DFT results

orthorhombic ordered Zr$_{0.5}$Ti$_{0.5}$Ge [No. 51]; PBE; calculated band gap E$_g$: 0.00 eV
tetragonal ordered Al$_{0.5}$In$_{0.5}$N [No. 123]; LAK; calculated direct band gap: 3.021 eV [measured: Al0.5In0.5N (alloy, wurtzite, P63mc): optical gap = 2.56 eV (film, sputtered on sapphire, degenerate n-type 10^20-10^21 cm-3, Burstein-Moss shifted)]